formula	space group	system	experimental value	method	calculated band gap [eV]
monoclinic CoIr₂NiSi₄	Pm	P = 4 GPa	-	PBE	0.0
hexagonal AlV	P6̄m2	+1.5% (0001) biaxial strain, out-of-plane dimension fixed	-	PBEsol	0.0
monoclinic S₈Sn₂TiZr	P2/m	-	-	PBE+D3(BJ)	0.0
cubic gallium(III) phosphide	-	-	band gap = 2.26 eV (zinc blende, indirect)	GW (G₀W₀@PBE)	2.2